First-principles data

Compound, Symmetry, Case, Theory, Remark, Result
surface reaction Ti(CH3)Cl3* → TiCl3* + CH3* over Si-terminated C54-phase TiSi2(111) pre-covered by 17.6 H atoms per square nanometre, -, 1.36 nm² cell, optB88-vdW//rev-vdW-DF2, "the same calculation in rev-vdW-DF2 missed its lab check on clean surfaces' barriers; the surface itself rearranges; the layer rearranges into a higher form than its reference, and a lower one may exist; it may split as it lands; the layer has a lower arrangement that the search missed; the barrier may be far too high, as the path may not begin at the reactant's lowest pose; the search may have missed a lower arrangement of the layer; may include a further rebuilding of the surface; only an estimate, as no saddle converged", forward activation barrier from the adsorbed reactant 0.78 eV
Al3InAs4, P-43m, "molybdenum interstitial defect, an ordered alloy", r²SCAN with HSE06 band edges, a lower state may be missing, "zero-phonon transition energy for electron capture by the q = +1 defect 1.09 eV; d_FC (electron capture, initial charge state +1) 0.15 eV; average vibrational quantum for electron capture by a centre of charge +1 35 meV; Huang–Rhys factor S (lower bound, electron capture, q = +1) 4.4; classical barrier height E_b for radiationless electron capture at defect charge +1 1.44 eV; emission FWHM at 300 K for electron capture in charge state +1 0.22 eV"
Ge–Ge bond scission by NH2O⁻ in water for the germanium model cluster GeH(OH)2–GeH3, -, "3 further explicit waters, etchant at 1 mol/L, associative path", ωB97M-V/SMD//B3LYP-D4, "this method missed its lab check; no saddle was found, so a constrained structure stands in for it", electronic energy of TS1 (Ge–O bond formation) relative to the isolated reactants -37.9 kJ/mol
CH3CH2I(ads) → CH2CH2I(ads) + H(ads) on Rh(111) with 1.3 nm⁻² of preadsorbed hexafluoroacetylacetonate, -, "1.57 nm² cell, hfac: hexafluoroacetylacetonate", optB88-vdW//rev-vdW-DF2, not checked against measurements; an adsorbed state may be short-lived, ΔE of reaction with adsorbates at infinite separation 0.27 eV
adsorbed Al monomer at a type-B step (triangular microfacet) on Ir(111), -, -, transition-state theory on r²SCAN+rVV10, this method missed its lab check on barriers; the program warned about an electronic state, jump rate per path over the step edge to the lower terrace at 25 °C 3.4e+07 s⁻¹; jump rate per path over the step edge to the lower terrace at 100 °C 3.5e+08 s⁻¹; jump rate per path over the step edge to the lower terrace at 250 °C 5e+09 s⁻¹; jump rate per path over the step edge to the lower terrace at 400 °C 2.2e+10 s⁻¹
wurtzite AlN, P63mc, "Tc on Al's site, charge -2, spin 2, about Cs symmetry, nucleus: Al with 4 N at 1.82 to 1.91 Å, 3.33 Å from the atom with the most spin, mean of 2 alike", PBEsol on HSE06 geometries, the isotropic part lacks core polarization, ²⁷Al isotropic hyperfine coupling constant 4.62 MHz; ²⁷Al anisotropic hyperfine constant b (A∥ = a + 2b) 0.43 MHz
the gas-phase protolysis Al(CH3)2F + HF → Al(CH3)F2 + CH4, -, -, ωB97X-D3(BJ), -, "entropy of activation at 298 K with respect to the free reactants (singlet channel, 1 bar standard state) -146.2 J/(mol K); ΔE_ZPE (singlet TS minus separated reactants) 3.9 kJ/mol"
free-standing brookite TiO2 nanosheet with (001) faces and 6 cation layers, -, "indexed on a 9.2 × 5.4 × 5.1 Å cell, with 1 × (3 O replaced by 2 N) on each face per 50 Å² cell", one-shot HSE06 on r²SCAN+rVV10 orbitals and geometries, not checked against measurements; the k-mesh can miss a band edge, mean ionization potential (IP) of the top and bottom surfaces 7.38 eV
interstitial C near the interface of Al2O3 on 4H-SiC(0001), -, "0.5 Å into the amorphous Al2O3 from interface 2, the C face, (000-1), of 4H-SiC against Al2O3, bonded to 1 C + 3 Si at charge +2, bonded to 2 Al + 1 C + 1 Si at charge -4", HSE06, one site in one model; a metastable level; includes a wider rearrangement of the stack; its depth differs with its charge; this method missed its lab check, "position of the +2/+1 charge transition level relative to the valence-band maximum of 4H-SiC 1.13 eV; (+2/+1) level below E_C of 4H-SiC 2.00 eV; ε(+2/+1) − E_VBM, a-Al2O3 3.54 eV; E_c − E(+2/+1), amorphous Al2O3 1.90 eV; position of the +1/0 charge transition level relative to the valence-band maximum of 4H-SiC 0.65 eV; (+1/0) level below E_C of 4H-SiC 2.48 eV"
amorphous In-Ga-Zn-O (In:Ga:Zn = 2:1:1), -, metal atom (of those within 4 Å) whose 1s level changes most at an O vacancy (charge +2), r²SCAN ΔSCF, "not checked against measurements; a learned potential made the glass; without the cell's charged background, about 0.2 eV higher per unit of positive charge; some sites aren't minima in HSE06; most sites include a lasting rearrangement of the glass", "Zn 2p BE shift vs. the defect-free film's Zn mean (average of 12 Zn sites) 0.34 eV; min. ΔBE(Zn 2p) (12 Zn sites, vs. mean Zn BE of the defect-free film) -0.13 eV; Zn 2p core-level binding energy shift relative to the Zn average in the defect-free film (maximum over 12 sites where the atom is Zn) 0.99 eV; avg. ΔBE(Zn 2p) (3 sites bonded to 3 O, vs. mean Zn BE of the defect-free film) 0.68 eV; avg. ΔBE(Zn 2p) (8 sites bonded to 4 O, vs. mean Zn BE of the defect-free film) 0.22 eV"
ruthenium monosilicide, Pm-3m, "vacancy-mediated gallium diffusion, on Ru's site, paired with a vacancy of Ru", RPBE on r²SCAN geometries, not checked against measurements; may not be converged with the cell's size, binding energy of the solute–vacancy pair (positive values mean binding) 0.24 eV
polar Pca2₁ phase of HfO2 with 12.5 cat.% Sc and compensating vacancies on 3.12% of O sites, -, "(001) film at -2% biaxial strain, one quasi-random Hf28Sc4O62 cell, uniform polarization reversal with the polar and spacer layers swapping roles", r²SCAN+rVV10, -, mean distance moved by the anions relative to the cations 0.504 Å; effective charge per anion over the polarisation reversal path -2.02 e
"Si(100)(2×1)-Cl, one Cl atop each dimer atom", -, "etch step F(g) → F (on its neighbour Si), with the surface's Si-Si (the named bond) parted (the first reaction of F• near the Si-Si dimer bond of (*Si)2(*SiCl)SiCl), 1.18 nm² cell", r²SCAN+rVV10, -, bond distance of the new Si–F bond in the final state 1.61 Å
tungsten disulfide, -, "lattice S atom given an initial recoil energy, 2H polytype, bonded to 3 W, 150-atom cell at 0 K, at r2SCAN+rVV10's lattice, kicked about 3° off [0001], 47° from pointing at a bonded neighbour, on a line that passes 0.2 Å from the S atom 3.1 Å ahead, one trajectory after a recoil of 35.7 eV", r²SCAN molecular dynamics, "may be off, as a trajectory didn't conserve energy well", E_kin of the PKA at 3.88 fs 32.35 eV; E_kin of the PKA at 5.51 fs 28.98 eV; E_kin of the PKA at 8.17 fs 22.63 eV; E_kin of the PKA at 12.33 fs 14.36 eV; E_kin of the PKA at 18.34 fs 2.90 eV; E_kin of the PKA at 26.39 fs 2.00 eV
gaseous MoCl2(PMe3)2, -, name: dichlorobis(trimethylphosphine)molybdenum, G0W0@ωB97X-D3(BJ)//ωB97X-D3(BJ), not checked against measurements; a ground state's spin is unsure, "binding energy of occupied level 1, counted from the highest, with levels of like energy grouped 6.8 eV; binding energy of occupied level 2, counted from the highest, with levels of like energy grouped 6.9 eV; binding energy of occupied level 3, counted from the highest, with levels of like energy grouped 7.5 eV; binding energy of occupied level 4, counted from the highest, with levels of like energy grouped 7.8 eV; binding energy of occupied level 5, counted from the highest, with levels of like energy grouped 8.7 eV; binding energy of occupied level 6, counted from the highest, with levels of like energy grouped 8.9 eV"
dissociation step Al(CH3)3(a) → Al(CH3)2(a) + CH3(a) on the Al-terminated Al3Ta(110) slab with extra Al preadsorbed at an areal density of 17.2 nm⁻², -, 1.4 nm² cell, harmonic transition-state theory on optB88-vdW//rev-vdW-DF2, the same calculation in rev-vdW-DF2 missed its lab check on clean surfaces' barriers; the surface itself rearranges, "log10(k_f/s⁻¹) at 200 °C 10.7; log10(k_f/s⁻¹) at 300 °C 11.0; log10(k_f/s⁻¹) at 400 °C 11.2; lg(k_rev/s⁻¹) at 300 °C, site-normalised, unit coverages 11.4; log10 of the reactive uptake coefficient per gas-surface collision at T = 300 °C -0.1"